Q: What does ωB97X-D3(BJ) give for the transition state for the gas-phase ligand-exchange reaction HfHCl3 + SiH4 → HfH2Cl2 + SiH3Cl (via the spin-singlet route)?
A: The Si-Cl distance (forming bond) is 2.28 Å and the Si-Cl Mayer bond order (forming bond) is 0.72.

Q: What does ωB97X-D3(BJ) give for the SiCl(NH2)3 + NH3 → Si(NH2)4 + HCl protolysis transition state in the gas phase (step 2 of 2 on the singlet surface)?
A: The Si-Cl distance (bond that the reaction breaks) is 3.58 Å, the Si-Cl Mayer bond order (bond that the reaction breaks) is 0.07, the H-N distance (bond that the reaction breaks) is 1.41 Å, the H-N Mayer bond order (bond that the reaction breaks) is 0.31, the Si-N distance (bond that the reaction forms) is 1.78 Å and the Si-N Mayer bond order (bond that the reaction forms) is 0.96.